DFT results

Within Boltzmann equation in PET-MAD, on a structure that the potential relaxed and DFT didn't, Hf5N4Se4 (P2/m) (temperature: 300) is found to have a fraction of the scattering of heat-carrying phonons arising from four-phonon (4ph) processes at room temperature in a Boltzmann transport calculation with a machine learning interatomic potential (MLIP) of 4 % and a cutoff MFP giving half of the total lattice thermal conductivity at room temperature by the BTE with a machine-learned force field of 37.3 nm.